{"compound": "gaseous GeCl3(NC4H8)", "system": "name: trichloro(pyrrolidino)germane", "method": "ωB97M-V without VV10//ωB97X-D3(BJ)", "electric dipole moment [D]": 2.95}
{"compound": "an isolated pair of neutral N and Ta atoms", "system": "lowest electronic state found, positive if the Ta end is positive", "method": "scalar-relativistic r2SCAN", "dipole moment μ at an interatomic distance of 0.2 Å [D]": 1.27, "dipole moment μ at an interatomic distance of 0.25 Å [D]": 1.42, "dipole moment μ at an interatomic distance of 0.3 Å [D]": 1.32, "dipole moment μ at an interatomic distance of 0.35 Å [D]": 0.63, "dipole moment μ at an interatomic distance of 0.4 Å [D]": -0.10, "dipole moment μ at an interatomic distance of 0.45 Å [D]": -0.32}
{"compound": "isolated He⁰–Sc⁰ atom pair", "system": "lowest electronic state located, positive if the negative end points away from Sc", "method": "scalar-relativistic r2SCAN", "dipole moment μ at an interatomic distance of 2 Å [D]": -1.76, "dipole moment μ at an interatomic distance of 2.2 Å [D]": -1.67, "dipole moment μ at an interatomic distance of 2.4 Å [D]": -1.46, "dipole moment μ at an interatomic distance of 2.6 Å [D]": -1.22, "dipole moment μ at an interatomic distance of 2.8 Å [D]": -0.98, "dipole moment μ at an interatomic distance of 3 Å [D]": -0.76}
{"compound": "gaseous MoO(OH)2Cl2", "method": "ωB97X-D3(BJ)", "electric dipole moment [D]": 1.88}
{"compound": "gaseous WI3", "method": "PBE0-D3(BJ)", "molecular dipole moment [D]": 0.00, "energy of the highest-lying occupied molecular orbital [eV]": -6.36, "calculated E_LUMO − E_HOMO [eV]": 2.97, "ZPE [kJ/mol]": 4.7, "absolute entropy at 298 K (standard state) [J/(mol K)]": 397, "calculated harmonic wavenumber of the strongest IR absorption band [cm-1]": 237}
{"compound": "an isolated pair of neutral Cu and W atoms", "system": "lowest electronic state found, positive if the W end is positive", "method": "scalar-relativistic r2SCAN", "dipole moment μ at an interatomic distance of 0.35 Å [D]": -2.05, "dipole moment μ at an interatomic distance of 0.4 Å [D]": 1.15, "dipole moment μ at an interatomic distance of 0.45 Å [D]": 1.69, "dipole moment μ at an interatomic distance of 0.5 Å [D]": 1.25, "dipole moment μ at an interatomic distance of 0.6 Å [D]": 4.39, "dipole moment μ at an interatomic distance of 0.7 Å [D]": 3.20}
{"compound": "an isolated pair of neutral Kr and Tl atoms", "system": "lowest electronic state found, positive if the Tl end is positive", "method": "scalar-relativistic r2SCAN", "dipole moment μ at an interatomic distance of 1.4 Å [D]": -4.47, "dipole moment μ at an interatomic distance of 1.5 Å [D]": -4.63, "dipole moment μ at an interatomic distance of 1.6 Å [D]": -4.69, "dipole moment μ at an interatomic distance of 1.8 Å [D]": -4.48, "dipole moment μ at an interatomic distance of 2 Å [D]": -3.95, "dipole moment μ at an interatomic distance of 2.2 Å [D]": -3.29}
{"compound": "gaseous Y(NEt2)3", "method": "PBE0-D3(BJ)", "molecular dipole moment [D]": 3.32, "energy of the highest-lying occupied molecular orbital [eV]": -5.07, "calculated E_LUMO − E_HOMO [eV]": 4.34, "ZPE [kJ/mol]": 1079.8, "absolute entropy at 298 K (standard state) [J/(mol K)]": 665, "calculated harmonic wavenumber of the strongest IR absorption band [cm-1]": 2920}